Calculated properties

Within r2SCAN+rVV10, WMo2Te6 (P-6m2) is found to have a dNN(Mo–Te) of 2.72 angstrom and a dNN(W–Te) of 2.72 angstrom. Within r2SCAN+U and HSE06, monoclinic RbWO(P2O7) (P21/c) is found to have an ε_inf of 2.67, an ionic contribution to the dielectric constant of 4.14, a refr. index of 1.63, a double refraction of 0.042, a normal-incidence reflectivity from ε∞ of 0.058 and an αel of 15.3 Å³ per formula unit. Within DFT (r2SCAN), triclinic HfZrO4 (P-1) is found to have a root-mean-square displacement of hafnium atoms along a at 298 K of 0.054 angstrom, a b-axis RMS displacement of Hf at 298 K of 0.052 angstrom, a square root of the c-axis mean-square displacement (MSD) of Hf at 298 K of 0.053 angstrom, a root-mean-square displacement of zirconium atoms along a at 298 K of 0.055 angstrom, a b-axis RMS displacement of Zr at 298 K of 0.053 angstrom and a square root of the c-axis mean-square displacement (MSD) of Zr at 298 K of 0.054 angstrom. triclinic CoNb2S6 (P-1) was studied in r2SCAN+rVV10, where its root-mean-square displacement of sulfur atoms along a at 298 K equals 0.100 angstrom, its b-axis RMS displacement of S at 298 K equals 0.089 angstrom and its square root of the c-axis mean-square displacement (MSD) of S at 298 K equals 0.085 angstrom. Within DFT (r2SCAN), orthorhombic NaHF2 (Pnnm) is found to have a mean phonon frequency ⟨ω⟩ for Na atoms of 198 1/cm, a mean phonon frequency ⟨ω⟩ for H atoms of 1307 1/cm and a mean phonon frequency ⟨ω⟩ for F atoms of 267 1/cm. Within DFT (r2SCAN), hexagonal ZnS is found to have a sum of the elastic compliance constants s11 and s12 at 0 K of 6.32 1/TPa, an elastic compliance S13 at 0 K of -1.84 1/TPa and an elastic compliance S33 at 0 K of 7.76 1/TPa. Within DFT (r2SCAN), the Pd 3d core level of rhombohedral PdF3 (R-3c) (reference: palladium, in space group 225) is found to have a XPS binding energy referenced to EF of 336.32 eV, a XPS chemical shift of 1.24 eV, a core-level shift in the initial-state approximation of 1.76 eV and a final-state screening contribution to the chemical shift of -0.52 eV. double perovskite Ba2ScTaO6 (Fm-3m) was studied in hybrid DFT (HSE06), where its ε_inf equals 4.28, its refr. index equals 2.07, its double refraction equals 0.000, its normal-incidence reflectivity from ε∞ equals 0.121 and its αel equals 17.4 Å³ per formula unit.